According to PBEsol, Zn on the Si site in SrAl3Si (space group I4mm) (1-in-5 replacement) has an average DOS within approximately ±0.4 eV of the Fermi level of 0.367 states/eV per atom.

According to AM05, P substituting for Se (3-fold site) in a sheet of PtTa2S2Se4 (12.5% P) has an average DOS within approximately ±0.4 eV of the Fermi level of 0.259 states/eV per atom.

According to r²SCAN+rVV10, neutral antisite Co on the Ge sublattice in Co7Ge (space group Pmm2) (cell size N_atoms = 32) has an average DOS within approximately ±0.4 eV of the Fermi level of 0.806 states/eV per atom, a spin polarization near E_F of -63.74 %, a total magnetic moment per cell of 49.7 Bohr magnetons and a maximum local spin moment of 1.886 Bohr magnetons.

According to PBEsol, the neutral Si vacancy in U4Re7Si6 (space group Im-3m) (cell size N_atoms = 34) has an average DOS within approximately ±0.4 eV of the Fermi level of 1.002 states/eV per atom.

At the HISS level, Cl on the F site in AgF3 (silver(III) fluoride) (space group Im-3) (1-in-24 replacement) shows an average DOS within approximately ±0.4 eV of the Fermi level of 0.186 states/eV per atom.

At the MS1 level, Ce on the Ti site in L12 TiPt3 (1-in-8 replacement) shows an average DOS within approximately ±0.4 eV of the Fermi level of 0.800 states/eV per atom.

At the HSE06 level, Ti6ZnGa (space group P4/mmm) shows an average DOS within approximately ±0.4 eV of the Fermi level of 0.747 states/eV per atom.

At the TASK level, CaLa3Pd12 (space group P4/mmm) shows an average DOS within approximately ±0.4 eV of the Fermi level of 0.338 states/eV per atom.

At the HSE12 level, a neutral Fe vacancy in Ta4FeP (space group P4/mcc) (24-atom cell) shows an average DOS within approximately ±0.4 eV of the Fermi level of 0.455 states/eV per atom.

According to LDA, C on the B site in beta-tungsten monoboride (1-in-14 replacement) has an average DOS within approximately ±0.4 eV of the Fermi level of 0.397 states/eV per atom.

According to mBEEF, As on the P site in FeCoPd2P2 (space group P-4m2) (1-in-8 replacement) has an average DOS within approximately ±0.4 eV of the Fermi level of 0.552 states/eV per atom.

According to HSE06, Mn on the Pd site in PdAl2 (space group Fm-3m) (1-in-16 replacement) (remark: doubtful) has an average DOS within approximately ±0.4 eV of the Fermi level of 0.284 states/eV per atom and a total magnetic moment per cell of 4.078 Bohr magnetons.

At the r2SCAN level, neutral antisite Pt on the Pd sublattice in Fe12PtPd3 (space group Im-3m) (cell size N_atoms = 32) shows an average DOS within approximately ±0.4 eV of the Fermi level of 0.874 states/eV per atom, a spin polarization near E_F of -73.14 %, a total magnetic moment per cell of 74.07 Bohr magnetons and a maximum local spin moment of 3.086 Bohr magnetons.

According to PBEsol, Se on the N site (site 1 of 6) in HfZr4TiN6 (space group P3m1) (1-in-18 replacement) has an average DOS within approximately ±0.4 eV of the Fermi level of 0.345 states/eV per atom.

At the HISS level, neutral antisite Si on the Ni sublattice in E-phase TiNiSi (cell size N_atoms = 24) shows an average DOS within approximately ±0.4 eV of the Fermi level of 0.344 states/eV per atom.

At the r2SCAN level, Ti2N2S (space group P63/mmc) shows an average DOS within approximately ±0.4 eV of the Fermi level of 0.041 states/eV per atom.

At the PBEsol level, neutral antisite Rh on the Ga sublattice in RhPdGa (space group I4mm) (cell size N_atoms = 27) shows an average DOS within approximately ±0.4 eV of the Fermi level of 0.821 states/eV per atom.

According to v2-sregTM, N on the O site in GdNiO3 (gadolinium nickelate) (space group R-3c) (16.7% N doping) has an average DOS within approximately ±0.4 eV of the Fermi level of 0.274 states/eV per atom, a spin polarization near E_F of 33.05 %, a total magnetic moment per cell of 14.99 Bohr magnetons and a maximum local spin moment of 6.790 Bohr magnetons.

At the r2SCAN level, Si substituting for Al (next to 3 C) in Al8C3N4 (space group R-3m) (3.12% Si) shows an average DOS within approximately ±0.4 eV of the Fermi level of 0.040 states/eV per atom.

According to GFN1-xTB (tight binding), Ge3Si2C (space group P3m1) has an average DOS within approximately ±0.4 eV of the Fermi level of 0.119 states/eV per atom.

According to r2SCAN, LaYAuZn (space group F-43m) has an average DOS within approximately ±0.4 eV of the Fermi level of 0.794 states/eV per atom.

At the vdW-DF2 level, Ag on the Mo site (site 2 of 2) in MoN (molybdenum mononitride) (space group P63/mmc) (1-in-16 replacement) shows an average DOS within approximately ±0.4 eV of the Fermi level of 0.426 states/eV per atom.

At the PBEsol level, the neutral As vacancy in Sc7As2Te2 (space group Imm2) (cell size N_atoms = 33) (remark: doubtful: the average over energy may be far from the value at the Fermi level itself, and can even change the other way) shows an average DOS within approximately ±0.4 eV of the Fermi level of 1.083 states/eV per atom.

According to r²SCAN+SOC, a neutral Mg interstitial in MgSc2RuC (space group P4/mmm) (cell size N_atoms = 30) has an average DOS within approximately ±0.4 eV of the Fermi level of 0.422 states/eV per atom.

At the r2SCAN level, Cu on the Ru site in YRu2GeP (space group I4mm) (1-in-10 replacement) shows an average DOS within approximately ±0.4 eV of the Fermi level of 0.412 states/eV per atom.

At the r2SCAN level, ScMo2Fe9 (space group R-3m) shows an average DOS within approximately ±0.4 eV of the Fermi level of 0.782 states/eV per atom, a spin polarization near E_F of 0.72 % and a maximum local spin moment of 2.449 Bohr magnetons.

According to r2SCAN, Si on the C site in Mo2C (molybdenum hemicarbide) (space group Pbcn) (12.5% Si doping) has an average DOS within approximately ±0.4 eV of the Fermi level of 0.581 states/eV per atom.

At the r2SCAN level, neutral antisite vanadium on the Ti sublattice (site 4 of 4) in ZrTi4VN6 (space group P1) (cell size N_atoms = 36) shows an average DOS within approximately ±0.4 eV of the Fermi level of 0.402 states/eV per atom.

At the LDA level, a neutral S-on-Cu antisite in CuSn2S4 (space group Fd-3m) (28-atom cell) shows an average DOS within approximately ±0.4 eV of the Fermi level of 0.265 states/eV per atom.

At the r²SCAN+D3(BJ) level, Hf2ZrTiTe8 (space group C2/m) shows an average DOS within approximately ±0.4 eV of the Fermi level of 0.315 states/eV per atom.

According to r2SCAN, Au4Zn3In (space group P4/mmm) has an average DOS within approximately ±0.4 eV of the Fermi level of 0.233 states/eV per atom.

According to HSE06, ZrAg2In (space group P4mm) has an average DOS within approximately ±0.4 eV of the Fermi level of 0.474 states/eV per atom.